r2SCAN on HSE06 geometries predicts that Mo replacing In in c-In2O3 (charge +2, spin 1/2, on the In site with 6 O at a mean 2.19 Å, about C2 symmetry, nucleus: In with 6 O at 2.10 to 2.30 Å, 3.87 Å from the atom with the most spin, mean of 2 alike) (remark: the isotropic part lacks core polarization) has an isotropic part of the ¹¹⁵In hyperfine interaction of 30.1 MHz and an anisotropic ¹¹⁵In hyperfine interaction constant b (A∥ = a + 2b) of 0.89 MHz.